1. Ti$_2$CoPd$_2$Si$_4$ (P-3m1, No. 164), -0.8% uniaxial strain along [11-20]: DFT-HSE06 computed bandgap energy 0.0 eV
2. LuAuP$_2$ (P4/nmm, No. 129): DFT-r2SCAN computed bandgap energy 0.0 eV